Computed values

- MgCd2I6 [P-31m, No. 162]: r2SCAN+rVV10 atomic volume 35.4 Å³/atom
- HfPt3 [P63/mmc, No. 194]: r²SCAN density 19.70 g/cm³, cohesive energy of the solid 6.97 eV/atom, electronic density of states at the Fermi level N(EF) 0.151 per eV per atom
- crystal of Cu2O with nitrogen doping of 10^18 per cm³, thermally annealed at 400 °C following 900 °C growth at anion share 0.2 under hydrogen at 10^−2 bar: VASP (PBEsol) (remark: hydrogen from H2 or its compound with the anion, whichever gives it the lower chemical potential) thermal ionisation energy of the acceptor 0.145 eV
- KLuBr4 [P2/c, No. 13]: r²SCAN density 4.02 g/cm³, ΔE vs. competing phases 26 meV/atom, cohesive energy of the solid 3.79 eV/atom